Simulation summary

Formula; Space group; Case; Theory; Remark; Result
CoPt2Al4; R-3m; -; LDA+SOC; -; density of states within about 0.4 eV of the Fermi level 0.267 states/eV per atom
TiVRu; I4mm; -; TM; -; density of states within about 0.4 eV of the Fermi level 0.527 states/eV per atom
trigonal VW3CN3; #156; neutral nitrogen interstitial (N_i), supercell of 32 atoms; HISS+SOC; -; density of states within about 0.4 eV of the Fermi level 0.213 states/eV per atom
monoclinic V-Mo compound V9Mo; #12; -; r2SCAN meta-GGA; -; density of states within about 0.4 eV of the Fermi level 1.431 states/eV per atom
monoclinic tantalum palladium sulfide (Ta2PdS6); #12; substitutional iridium on the tantalum site (Ir_Ta), 1 out of 6; r2SCAN+D3(BJ); doubtful: the average over energy may be far from the value at the Fermi level itself, and can even change the other way; density of states within about 0.4 eV of the Fermi level 0.109 states/eV per atom
monoclinic Ru-Co-Ni compound RuCo5Ni4; #6; substitutional manganese on the cobalt site (Mn_Co) (site 3 of 5), 20% Mn doping; vdW-DF2; -; "density of states within about 0.4 eV of the Fermi level 1.228 states/eV per atom; spin polarisation near the Fermi level -10.66 %; net spin moment of the cell 12.1 μB; largest spin moment on one atom 2.893 μB"
Sc4InGaN2; P-6m2; Se substituting for N, 1 in 8; HSE06 hybrid DFT; -; density of states within about 0.4 eV of the Fermi level 0.377 states/eV per atom
LaPt4Zn; Cmmm; -; DFT (PBEsol); -; density of states within about 0.4 eV of the Fermi level 0.427 states/eV per atom